Computed values

BiScSr₂O₆ [P2₁/c], Y_Sr defect, 1 in 8 | HSE | ΔE_sub -1.20 eV
Al₅Mo [R3̄c], Hg_Al defect (next to 9 Al and 3 Mo), 1 in 40 | GAM | ΔE_sub 2.17 eV
Ca₃GeS₄ [Pmm2], Te_S defect (next to 2 Ca and 4 Ge), 1 in 16 | GGA-PBEsol | ΔE_sub 0.95 eV
GaFe [R3̄m], Cu_Fe defect (site 1 of 3), 1 in 13 | vdW-DF2 (remark: doubtful: it includes the strain energy of another functional's geometry) | ΔE_sub 0.67 eV
Zr₃Hf₂Sb₃ [P6₃/mcm], Ta_Hf defect, 1 in 8 | GGA-PBEsol | ΔE_sub 0.82 eV
Zn₂HgMgTe₄ [R3m], Al_Zn defect (site 2 of 2), 1 in 8 | r²SCAN | ΔE_sub 1.09 eV
AgAlSe2O8 [C2/m], Ta substituting for Se, 1 in 8 | GGA-PBEsol | ΔE_sub -6.06 eV
Ge₂As₂Te₅ [P3̄m1], Au_Ge defect, 1 in 8 | DFT-LDA (remark: doubtful: it includes the strain energy of another functional's geometry) | ΔE_sub 0.07 eV
NbTaTi₂C₄ [P4mm], Sc_Ti defect (site 1 of 2), 1 in 8 | PET-MAD-S 1.6 (machine-learned potential) | ΔE_sub 0.55 eV
MnAl [Pm-3m], Re substituting for Al, 1 in 16 | HSE | ΔE_sub 0.47 eV
Zr₃S₄Se₂ [P3̄m1], Te_Se defect, 1 in 14 | r²SCAN+rVV10 | ΔE_sub 0.87 eV
In4HgTe3 [P2/c], As substituting for Te (site 2 of 3), 1 in 12 | GGA-PBEsol | ΔE_sub 0.54 eV
yttrium tetraboride [P4/mbm], Ag_Y defect, 1 in 8 | GGA-PBEsol | ΔE_sub 4.96 eV
NiAs-type magnesium telluride [P6₃/mmc], P_Te defect, 1 in 24 | r²SCAN | ΔE_sub 1.78 eV
Ti4GeN2 [Cmcm], Sn substituting for Ti (14-fold site), 1 in 24 | GGA-PBEsol | ΔE_sub 3.80 eV
GaZnCuSe₃ [Cm], In_Zn defect, 1 in 6 | DFT-LDA (remark: doubtful: it includes the strain energy of another functional's geometry) | ΔE_sub 1.23 eV
La₂AsSe [P4/mmm], P_Se defect, 1 in 8 | GGA-PBEsol | ΔE_sub 0.85 eV
VCs₂Cl₄Br₂ [I4/mmm], Rb_Cs defect, 1 in 8 | r²SCAN (remark: doubtful: the reference from which the result counts may be unsound) | ΔE_sub -0.39 eV
Bi<sub>3</sub>Te<sub>2</sub>S [No. 164], Al replacing Bi (next to 3 S), 1-in-18 replacement | rVV10 | ΔE_sub -0.66 eV
MoPd9Ag2 [P4/mmm], Cd substituting for Ag, 1 in 4 | GGA-PBEsol | ΔE_sub -0.98 eV
Li2CuAsS4 [I-42m], Zn substituting for Li, 1 in 8 | HSE (remark: doubtful: it includes the strain energy of another functional's geometry) | ΔE_sub 1.73 eV
Ni₂CoTi [P4/mmm], Al_Co defect, 1 in 8 | r²SCAN (remark: doubtful) | ΔE_sub -0.34 eV
Zn₂Cd₄STe₅ [Cm], P_Te defect (site 1 of 5), 1 in 15 | HSE (remark: doubtful: it includes the strain energy of another functional's geometry) | ΔE_sub 1.95 eV
Hf₂Ge [I4/mcm], Sc_Hf defect, 1 in 16 | rev-vdW-DF2 (remark: doubtful: it includes the strain energy of another functional's geometry) | ΔE_sub 0.20 eV
In4NPAs2 [Pm], Zn substituting for In (site 1 of 4), 1 in 16 | DFT-LDA (remark: doubtful: it includes the strain energy of another functional's geometry) | ΔE_sub 0.21 eV
SnPt3Se8 [C2/m], Sb substituting for Pt (site 1 of 2), 1 in 6 | r²SCAN+D3(BJ) | ΔE_sub 1.04 eV
Ni3Sb2As2 [P21/c], Ag substituting for Ni (8-fold site), 1 in 12 | GGA-PBEsol | ΔE_sub 1.55 eV
Ag₃SbSe₃ [R3̄], As_Sb defect, 1 in 4 | DFT-LDA (remark: doubtful: it includes the strain energy of another functional's geometry) | ΔE_sub 0.73 eV
Cd₄Mg₃S₆Se [Cm], Bi_S defect (site 2 of 6), 1 in 12 | r²SCAN+D3(BJ) (remark: doubtful: it includes the strain energy of another functional's geometry) | ΔE_sub 4.25 eV
Nb₄Ta₂Si₅ [C2/c], W_Ta defect, 1 in 8 | r²SCAN+SOC (remark: doubtful: it includes the strain energy of another functional's geometry) | ΔE_sub 0.68 eV
wolframite indium tantalate, Hg_In defect, 1 in 8 | MACE-MPA-0 (machine-learned potential) | ΔE_sub 3.83 eV
Pd₆ZrSi₄ [P6̄m2], Cd_Pd defect (11-fold site), 1 in 36 | r²SCAN (remark: doubtful) | ΔE_sub 1.97 eV